DFT results

[r2SCAN meta-GGA] ScZr12In3 (P4/mmm): volume-normalised absorption cross-section of a small spherical particle in water over 400–700 nm = 15 μm²/μm³, volume-normalised absorption cross-section of a small spherical particle in water over 700–1350 nm = 4.3 μm²/μm³
[r2SCAN meta-GGA] MgTiPd₁₄ (P4/mmm): volume-normalised absorption cross-section of a small spherical particle in water over 400–700 nm = 14 μm²/μm³, volume-normalised absorption cross-section of a small spherical particle in water over 700–1350 nm = 3.3 μm²/μm³
[r2SCAN+rVV10] Sn₂SbTe₄ (Cmmm): volume-normalised absorption cross-section of a small spherical particle in water over 400–700 nm = 8.1 μm²/μm³, volume-normalised absorption cross-section of a small spherical particle in water over 700–1350 nm = 2.1 μm²/μm³
[r2SCAN meta-GGA] LiScGe (P6̄2m): volume-normalised absorption cross-section of a small spherical particle in water over 400–700 nm = 14 μm²/μm³, volume-normalised absorption cross-section of a small spherical particle in water over 700–1350 nm = 3.3 μm²/μm³